| Formula | Symmetry | Case | Functional | Result |
|---|---|---|---|---|
| monoclinic SnCdAg2Te3Se | Cm | temperature: 300, mass of: Ag, mass: 63.5 | Boltzmann equation in r2SCAN+rVV10, with Ag's mass set to 63.5 | orientation-averaged phonon thermal conductivity at 300 K from the Boltzmann transport equation using r²SCAN and a modified mass for one element 0.86 W/(m K); lattice thermal conductivity along the most conductive direction at 300 K (BTE, r2SCAN, atomic mass of one element changed) 0.94 W/(m K); lowest directional κL at 300 K (r2SCAN, phonon BTE, mass of one element altered) 0.74 W/(m K); ratio of maximum to minimum directional lattice thermal conductivity at 300 K from the Boltzmann transport equation with r2SCAN and an altered atomic mass for one element 1.27; mean phonon thermal conductivity of the isotopically pure crystal at 300 K from the Boltzmann transport equation in r2SCAN, with the mass of one element altered 0.87 W/(m K); mean relative phonon linewidth at 300 K (BTE, r2SCAN, one element's mass changed) 7.47 % |
| perovskite lanthanum lutetium oxide | - | temperature: 300, grain: 20, mass of: Lu, mass: 27.0 | Boltzmann equation in the hybrid HSE06, with Lu's mass set to 27 | relative coherence contribution to the lattice thermal conductivity at 300 K (BTE, HSE06, mass of one element modified) 22.06 %; relative contribution of four-phonon processes to the scattering of heat-carrying modes at 300 K, from the HSE06 Boltzmann transport equation with the atomic mass of one element modified 19.7 %; κL-weighted median phonon MFP at 300 K (HSE06 BTE, one element's atomic mass modified) 7.4 nm; a-axis lattice thermal conductivity at 300 K (BTE, HSE06, atomic mass of one element modified) 2.53 W/(m K); lattice thermal conductivity along the b axis at 300 K from the Boltzmann transport equation in HSE06 with the atomic mass of one element changed 2.90 W/(m K); HSE06 phonon thermal conductivity in the c direction at 300 K from the Boltzmann transport equation with the mass of one atomic species changed 2.65 W/(m K) |